formula  system  functional  remark  ¹³C Fermi contact term a [MHz]  ¹³C anisotropic hyperfine parameter b (A∥ = a + 2b) [MHz]
4H-SiC  substitutional W impurity at the Si site, 4H polytype, charge -1, spin 3/2, on the hexagonal site of Si, about C3v symmetry, nucleus: C with 3 Si at 1.85 to 1.86 Å and 1 W at 2.03 Å, 2.03 Å from the atom with the most spin, mean of 3 alike  r²SCAN on HSE06 geometries  in a test radical the isotropic part was over 25% off the all-electron value  -7.68  0.66